{"formula": "the gas-phase dissociative electron attachment e⁻ + SnHEt3 → SnHEt2⁻ + C2H5", "xc": "PBE0-D3(BJ)//ωB97X-D3(BJ)", "remark": "not checked against measurements", "thermochemical threshold at 0 K [eV]": 1.06}